DFT results

orthorhombic MgIr2Sn2 (Pmmn, No. 59), neutral magnesium vacancy (V(Mg)), 30-atom cell, μi = μi(pure element) by DFT-HSE06 (remark: doubtful: it includes the strain energy of another functional's geometry) → formation energy 2.6 eV
hexagonal K6MnTe4 (P63mc, No. 186), neutral tellurium vacancy (V(Te)) (7-fold site), 44-atom cell, μi = μi(pure element) by PET-OMat-S (machine-learned potential) → formation energy 3.2 eV
LaZnAsN (P63mc), neutral N-on-As antisite, 32-atom cell, from the pure elements by DFT-r2SCAN → formation energy 1.8 eV
hexagonal Zr4AsN2S (P-6m2, No. 187), neutral nitrogen self-interstitial (N(i)), 32-atom cell, μi = μi(pure element) by DFT-HSE06 (remark: doubtful: it includes the strain energy of another functional's geometry) → formation energy 2.8 eV
Tl2BiAsTe4 (P2/m), neutral Tl vacancy (site 1 of 2), 32-atom cell, from the pure elements by DFT-PBEsol (remark: doubtful: the cell's symmetry or starting geometry may have kept it from a lower structure) → formation energy 0.8 eV
tetragonal Y2Pd3CuGa4 (P-4m2, No. 115), neutral yttrium vacancy (V(Y)), 30-atom cell, μi = μi(pure element) by SOGGA (remark: doubtful: it includes the strain energy of another functional's geometry) → formation energy 4.2 eV
monoclinic Sn4GeS4Se (Cm, No. 8), neutral germanium self-interstitial (Ge(i)), 30-atom cell, μi = μi(pure element) by DFT (LDA) (remark: doubtful: it includes the strain energy of another functional's geometry) → formation energy 1.7 eV
In2SeS (P63mc), neutral S interstitial, 48-atom cell, from the pure elements by HSE06+D3(BJ) (remark: doubtful: it includes the strain energy of another functional's geometry) → formation energy 1.4 eV
cubic Ca2AgIn (Fm-3m, No. 225), neutral antisite indium on the silver sublattice (In(Ag)), 32-atom cell, μi = μi(pure element) by DFT-PBEsol → formation energy -0.5 eV
orthorhombic TiMoAuAl (Pmmm, No. 47), neutral interstitial helium (He(i)), 32-atom cell, μi = μi(pure element) by PET-OMat-S (machine-learned potential) → formation energy 12.2 eV
orthorhombic BiGaO3 (Pnma, No. 62), neutral gallium vacancy (V(Ga)), 40-atom cell, μi = μi(pure element) by DFT-r2SCAN (remark: doubtful) → formation energy 6.3 eV
Mg2YSnN (P4/mmm), neutral N vacancy, 30-atom cell, from the pure elements by DFT-r2SCAN → formation energy 2.9 eV
tetragonal La2RhAgBi4 (P-4m2, No. 115), neutral antisite lanthanum on the silver sublattice (La(Ag)), 32-atom cell, μi = μi(pure element) by DFT-PBEsol (remark: doubtful: the cell's symmetry or starting geometry may have kept it from a lower structure) → formation energy -0.2 eV
orthorhombic WMo3Se8 (Imm2, No. 44), neutral selenium vacancy (V(Se)) (site 3 of 4), 24-atom cell, μi = μi(pure element) by BEEF-vdW (remark: doubtful: it includes the strain energy of another functional's geometry) → formation energy 2.7 eV
trigonal Ba2SrAu6 (P-31m, No. 162), neutral antisite strontium on the barium sublattice (Sr(Ba)), 27-atom cell, μi = μi(pure element) by DFT-r2SCAN → formation energy 0.1 eV
rhombohedral KICl2 (R-3m, No. 166), neutral iodine self-interstitial (I(i)), 28-atom cell, μi = μi(pure element) by PET-OMat-S+D3(BJ) (machine-learned potential) → formation energy 0.1 eV